We ran PBEsol on Pb5SSe2Te2 (R-3m) (R-3m order with 14% unlike pairs) and found that its energy relative to the R-3m order with 29% unlike pairs is 0.097 meV/atom.